Computed values

SevenNet-0 (machine-learned potential) run on RuMnPtNi (#47) finished: lowest ω_opt(Γ) (< 0 if imaginary) = 63.12 cm⁻¹
PBE run on ZrSi2CGe2 (Imm2) finished: lowest ω_opt(Γ) (< 0 if imaginary) = 43.59 cm⁻¹
PET-OMat-S (machine-learned potential) run on Sc2In2YN5 (#160) finished: lowest ω_opt(Γ) (< 0 if imaginary) = 77.10 cm⁻¹
PET-OMAD-S (machine-learned potential) run on In2AlPSb2 (#119) finished: lowest ω_opt(Γ) (< 0 if imaginary) = 48.91 cm⁻¹
PBE run on InCuSn2 (#187) finished: lowest ω_opt(Γ) (< 0 if imaginary) = 42.40 cm⁻¹
PBE run on Ga2BAs3 (P3m1), +2% biaxial strain in the (0001) plane finished: lowest ω_opt(Γ) (< 0 if imaginary) = 56.09 cm⁻¹
PBEsol run on Zn4S3Se (Pm) finished: lowest ω_opt(Γ) (< 0 if imaginary) = 56.55 cm⁻¹, average high-frequency dielectric constant = 6.303, static refractive index n(0) averaged over directions = 2.510
PBE run on Hf2AgCd (P4mm), +3% biaxial strain in the (001) plane, other dimensions held (remark: doubtful: differences from other cells or methods may come from unequal k-meshes, smearings or other settings) finished: lowest ω_opt(Γ) (< 0 if imaginary) = 72.94 cm⁻¹
LDA run on In2NP (#156) finished: lowest ω_opt(Γ) (< 0 if imaginary) = 57.53 cm⁻¹
rigid-ion Morse (force field) run on ordered Si0.5Ge0.5O2 (#216) finished: lowest ω_opt(Γ) (< 0 if imaginary) = 75.07 cm⁻¹
MACE-MPA-0 (machine-learned potential) run on PdPt3Ge2Si2 (#6) finished: lowest ω_opt(Γ) (< 0 if imaginary) = 41.03 cm⁻¹
r2SCAN run on TiGa (#129), in the unit cell of TiAl (remark: doubtful) finished: lowest ω_opt(Γ) (< 0 if imaginary) = -26.92 cm⁻¹